r²SCAN run on Ti₂WGa₂ (P4/mbm, No. 127) finished: calculated density = 8.940 g cm⁻³, average distance from each atom to its closest neighbor = 2.517 Å, a-axis length = 6.763 Å, c-axis length = 3.404 Å, average distance from W to its 4 nearest neighbors = 2.664 Å
r²SCAN+D4 run on Cu₃SbTe₄ (Pmn2₁, No. 31), Bi on the Sb site, 1 out of 4 finished: near-Fermi-level density of states (DOS, window half-width ≈ 0.4 eV) = 0.411 states/eV per atom
r²SCAN+D3(BJ)-ATM run on Bi₂Sb₄Se₃Te₆ (Cm, No. 8), atomically thin sheet, 1-layer finished: calculated minimum direct energy gap = 1.110 eV
LDA run on MoVC₂ (P-3m1, No. 164), (10-10) slab, 9.9 Å slab finished: workfunction = 4.87 eV